1. amorphous indium gallium oxide with an atomic In:Ga ratio of 3:1, Ga atom (bonded to 4 O; 3.38 Å from the defect) at an O vacancy holding two H (charge +2; as one H on metal and a hydroxyl; the missing O was bonded to 1 In and 2 Ga; nearest metals Ga at 1.7 Å, Ga at 2.2 Å, In at 2.4 Å, In at 3.2 Å and Ga at 3.4 Å): LAK on r²SCAN geometries (remark: such values missed their lab check; a learned potential made the glass; includes a lasting rearrangement of the glass) quadrupole coupling C_Q of ⁷¹Ga 22.4 MHz